Computed values

At the vdW-DF-C09 level, Ba2PtCuSb2 [Amm2] shows a density of states within about 0.4 eV of the Fermi level of 0.439 states/eV per atom.